According to DFT-LDA, LaY (P-6m2, #187) (+1.2% isotropic strain within the (0001) plane) has a volume of 31.9 Å³ per atom.
According to DFT (PBE), Sr2SnTiO6 (P4/mmm, #123) (input structure in space group P4mm) has a calculated smallest direct gap of 2.397 eV.